DFT results

Within DFT-HSE06, GaPtRh2 in Cmmm, No. 65 is found to have an energy of formation of -0.48 eV per atom.